## magnesium sulfide MgS in P4_2/mnm, No. 136, (100)-oriented surface, 10.2 Å film
vdW-DF-cx results
IP: 6.66 eV

## MgGa2SiN4 in I-42m, (100) surface, 11.4 Å film
N12 results
IP: 5.71 eV

## Janus SnSSe, two-dimensional crystal, 2 layers
DFT (LDA) results
remark: doubtful
IP: 6.56 eV

## yttrium tantalum oxide YTaO4 in Pmn2_1, No. 31, (100)-oriented surface, 3.5 Å film
r²SCAN+rVV10 results
IP: 6.09 eV

## Na2BaSiSe4 in I-42m, (100) surface, 3.7 Å film
AM05 results
IP: 5.06 eV

## fluorite CaF2, (311)-oriented surface, 16.3 Å film
DFT (PBEsol) results
IP: 7.37 eV
experimental value: CaF2 (Fm-3m): ionisation energy 11.96 eV (printed as work function, Fermi energy plus half the gap)

## strontium gallium aluminum selenide SrGaAlSe4 in P4/nbm, No. 125, (100)-oriented surface, 15.3 Å film
DFT (LDA) results
IP: 6.24 eV

## Cd3Hg2S2Te3 in R3m, No. 160, (11-20)-oriented surface, 4.4 Å film
vdW-DF2 results
IP: 5.44 eV

## Mg2SeI2, sheet
hybrid DFT (HSE06) results
IP: 6.79 eV

## potassium sodium phosphide KNa2P, slab model of the (110) surface, about 8 Å thick (on the ordered crystal's own axes), with Li for the outermost Na
TASK results
IP: 2.76 eV

## platinum sulfide PtS2 in Pbca, No. 61, two-dimensional crystal, 1 layer
sX-LDA results
IP: 6.40 eV

## indium gallium selenide In3GaSe4, two-dimensional crystal
hybrid DFT (HSE06) results
remark: doubtful
IP: 6.42 eV